Computed values

| Compound | Case | Method | Remark | Quadrupole coupling C_Q of ¹⁷O [MHz] |
|---|---|---|---|---|
| am-InGaZnO4 | O atom (bonded to 1 In and 3 Zn; 2.70 Å from the defect) at interstitial H (charge -1; as H on metal; nearest metals Ga at 1.7 Å, Zn at 1.8 Å, Ga at 2.9 Å, Zn at 2.9 Å and Ga at 3.2 Å) | HSE06 on r2SCAN geometries | such values missed their lab check; a learned potential made the glass; usually not the lowest form at this charge | 2.12 |